{"formula": "Au2IrMg3", "sg": "P4/mmm", "xc": "PET-OMat-S (machine-learned potential)", "remark": "without LO-TO splitting", "highest zone-center phonon [cm-1]": 311}
{"formula": "La2P2Pt", "sg": "P6_3/mmc", "case": "with the lattice vectors of La2PtAs2", "xc": "r2SCAN", "mean distance to the nearest neighbour [Å]": 2.871, "mean distance from the P site to its first shell of neighbours [Å]": 2.909}